Formula & Space group & System & Functional & Remark & Result & expt. \\
\hline
Sn$_{2}$Ge & Pnna & temperature: 300 & Boltzmann equation in PET-MAD, on a structure that the potential relaxed and DFT didn't & - & wave-like tunneling fraction of κ$_{L}$ at room temperature from the Boltzmann transport equation with a machine learning potential 1.52 %; four-phonon scattering fraction for heat-carrying phonons at room temperature (BTE, MLIP) 10.7 %; cutoff MFP giving half of the total lattice thermal conductivity at room temperature by the BTE with a machine-learned force field 385.9 nm; lattice thermal conductivity along the a axis at room temperature from the Boltzmann transport equation with a machine learning interatomic potential 8.45 W m⁻¹ K⁻¹; lattice thermal conductivity κ$_{b}$ at room temperature from BTE calculations with an ML potential 11.66 W m⁻¹ K⁻¹; c-axis κ$_{lat}$ at room temperature from Boltzmann transport with a machine-learned force field 11.09 W m⁻¹ K⁻¹ & - \\
InBi$_{3}$Sb$_{6}$ & R-3m & - & r2SCAN+rVV10 & - & volume per atom 30 Å^3/atom & - \\
Mg$_{3}$TeSe$_{2}$ & Cc & - & G0W0 from r2SCAN (with r2SCAN's spin-orbit coupling added) & - & calculated smallest direct gap from G0W0 with spin-orbit coupling 3.99 eV; calculated energy difference between the lowest direct and fundamental quasiparticle gaps (G₀W₀ including spin–orbit coupling) 0.00 eV & - \\
ZnAl$_{3}$As$_{3}$S & Pmn2$_{1}$ & gap: own, wavelength: 589, thickness: 500 & r2SCAN with independent particles and HSEsol's gap, where absorption reaches 1 per μm & 0.36 eV above the gap & threshold energy hν for an absorption coefficient of 1 per micron 2.69 eV & - \\
CeHf$_{7}$O$_{16}$ & P2 & temperature: 300 & Boltzmann equation in PET-OMat, on a structure that the potential relaxed and DFT didn't & - & wave-like tunneling fraction of κ$_{L}$ at room temperature from the Boltzmann transport equation with a machine learning potential 9.04 %; four-phonon scattering fraction for heat-carrying phonons at room temperature (BTE, MLIP) 3.6 %; cutoff MFP giving half of the total lattice thermal conductivity at room temperature by the BTE with a machine-learned force field 34.3 nm; lattice thermal conductivity along the a axis at room temperature from the Boltzmann transport equation with a machine learning interatomic potential 7.10 W m⁻¹ K⁻¹; lattice thermal conductivity κ$_{b}$ at room temperature from BTE calculations with an ML potential 3.93 W m⁻¹ K⁻¹; c-axis κ$_{lat}$ at room temperature from Boltzmann transport with a machine-learned force field 7.70 W m⁻¹ K⁻¹ & - \\
InS & Pbca & - & HSE06 & - & calculated energy band gap 2.6 eV & InS (β, orthorhombic, Pnnm): band gap = 2.07 eV (indirect) \\
Ag$_{2}$NiO$_{3}$ & C2/m & - & r2SCAN+U & - & maximum magnetic moment on an individual atom 1.62 μ_B; volume magnetization μ$_{0M}$ 0.00 T; absolute DOS spin polarization at E$_{F}$ 0.00 %; FM stabilisation energy against the most favourable competing order -16 meV per magnetic atom & - \\
PbGe$_{2}$Te$_{3}$ & P3m1 & temperature: 900, bands: hse06, carriers: electrons, doping: 19 & strained cells' levels (r2SCAN, without spin-orbit coupling) & - & CBM deformation potential E$_{def}$ 3.1 eV & - \\